At the DFT (r2SCAN) level, TbCsP4O12 (10-1) (space group P21) (terminated by half a plane of O over 2 O, half a plane of O and TbP) shows a vertical relaxation of surface oxygen (negative towards the centre of the slab) of 0.38 Å.
According to DFT (r2SCAN), monoclinic aluminium niobate (010) (terminated by AlNbO4 over AlNbO4) has a vertical relaxation of surface aluminum (negative towards the centre of the slab) of -0.14 Å and a vertical relaxation of surface niobium (negative towards the centre of the slab) of -0.06 Å.
At the DFT (r2SCAN) level, Mg2OSe (100) (space group Pmmn) (terminated by Mg2OSe over Mg2OSe) shows a vertical relaxation of surface oxygen (negative towards the centre of the slab) of -0.12 Å and a vertical relaxation of surface selenium (negative towards the centre of the slab) of 0.16 Å.
According to DFT (r2SCAN), VTi3C3 (010) (space group Cmcm) (terminated by V over Ti2C3) has a vertical relaxation of surface vanadium (negative towards the centre of the slab) of -0.65 Å.
According to DFT (r2SCAN), ZnLa2BaS5 (102) (space group I4/mcm) (terminated by La over S) has a vertical relaxation of surface lanthanum (negative towards the centre of the slab) of -0.34 Å.
According to DFT (r2SCAN), the (110) surface of Ca3Ga2P4 (space group C2/c) (ending in P over Ga) has a vertical relaxation of surface phosphorus (negative towards the centre of the slab) of 0.15 Å.
At the DFT (r2SCAN) level, the (10-10) surface of TiTa2AlC2 (space group P63/mmc) (ending in 0.5 Al (out of TiAl) over Ta (out of TaC), C (out of TaC), TiAl0.5 (out of TiAl) and TaC) shows a vertical relaxation of surface aluminum (negative towards the centre of the slab) of -0.31 Å.
According to r²SCAN+rVV10, USb2O6 (001) (space group C2/m) (terminated by O over Sb) has a vertical relaxation of surface oxygen (negative towards the centre of the slab) of -0.07 Å.
At the DFT (r2SCAN) level, the (01-11) surface of delta-Pd2Al3 (space group P-3m1) (ending in Al over Pd) shows a vertical relaxation of surface aluminum (negative towards the centre of the slab) of -0.39 Å.
At the DFT (r2SCAN) level, the (112) surface of Pd5AlGe (space group P4/mmm) (ending in 2 Pd over PdAlGe) shows a vertical relaxation of surface palladium (negative towards the centre of the slab) of -0.08 Å.
At the DFT (r2SCAN) level, Ir2LaBa3O9 (001) (space group C2/c) (terminated by half a plane of BaO over O) shows a vertical relaxation of surface oxygen (negative towards the centre of the slab) of 0.19 Å and a vertical relaxation of surface barium (negative towards the centre of the slab) of 0.17 Å.
At the DFT (r2SCAN) level, the (111) surface plane of gahnite (zinc aluminate) (terminated by half a plane of Al over Zn) shows a vertical relaxation of surface aluminum (negative towards the centre of the slab) of -0.33 Å.